First-principles data

- nickel carbodiimide (space group R-3m, rhombohedral), (0001)-plane biaxial strain: -3%: HSE06 hybrid DFT maximum zone-centre vibrational frequency of the computational cell 2281 cm⁻¹, maximum local spin moment 1.637 μB, elastic strain energy 12.12 meV/atom, avg. in-plane stress (+ = tension) -6.727 GPa
- Ta4NbMo2 (space group Cmmm, orthorhombic): RPA@r²SCAN energy of mixing ΔE_mix (reference states: Ta4Nb3 and Ta4Mo3, both in space group P6/mmm) 0.079 meV/atom
- titanium (space group P6/mmm, hexagonal): DFT-LDA (remark: without LO-TO splitting) highest phonon wavenumber at q = 0 (without LO–TO splitting) 227 cm⁻¹
- Nb4Rh4SbAs3 (space group P-43m, cubic): MACE-MPA-0 (machine-learned potential) frequency of the lowest Γ-point optical mode (negative values denote imaginary frequencies) 61.29 cm⁻¹